Simulation summary

W3Ti2C3 (space group R-3m) / r2SCAN meta-GGA / density 12.09 g/cm³ / E_hull (compound itself excluded from the hull) 131 meV per atom / cohesive energy (E_coh) 7.44 eV atom⁻¹ / N(E_F) 0.48 per eV per atom
VS3 (space group P2_1/m) / r2SCAN+rVV10 / ΔH_f -0.79 eV atom⁻¹
Ir2SnO7 (space group P2_1/c) / HSE06+D3 / theoretical smallest valence-to-conduction band separation at the same k-point 1.22 eV / density 9.07 g/cm³
Li2B3H11 (space group Cmmm) / r2SCAN meta-GGA / density 0.64 g/cm³ / cohesive energy (E_coh) 3.24 eV atom⁻¹
TiWN3 (space group Cm) / r2SCAN meta-GGA / cell volume per atom 9.9 Å³/atom
MnCdGeO4 (space group Pnma) / r2SCAN+U+rVV10 / stabilization energy of the lowest collinear or noncollinear state relative to the ferromagnet 9 meV per magnetic atom
Zn2SeS (space group P-42c) / HSE06 hybrid DFT / theoretical smallest valence-to-conduction band separation at the same k-point 2.85 eV
AgAlO2 (silver aluminate) (space group I-42d) / r2SCAN meta-GGA / modulus of rigidity 28 GPa / Young modulus 79 GPa
Ni2Co5 (space group C2/m), (1 1 2) facet / r2SCAN meta-GGA / specific surface energy 2.28 J/m2
Pt3Ge5 (space group P21), no spin / r2SCAN meta-GGA / cell volume per atom 17.9 Å³/atom
Y2Cu3 (space group Cmcm) / r2SCAN meta-GGA / cell volume per atom 19.6 Å³/atom
Li5Cd4In2VS12 (space group P-4) / r2SCAN meta-GGA / density 3.47 g/cm³ / E_hull (compound itself excluded from the hull) 31 meV per atom / cohesive energy (E_coh) 3.41 eV atom⁻¹
Be2IrTi (space group Fm-3m) / r2SCAN meta-GGA / ΔH_f -0.60 eV atom⁻¹
CrFeMnCoN4 (space group P3m1) / r2SCAN meta-GGA / cell volume per atom 9.3 Å³/atom
Al2Sc3B3O12 (space group Ia-3d) / r2SCAN meta-GGA / net magnetic moment μ 0.00 Bohr magnetons per atom
AuCu8Ni3Mn4 (space group P4mm) / r2SCAN meta-GGA / bulk modulus B_0 149 GPa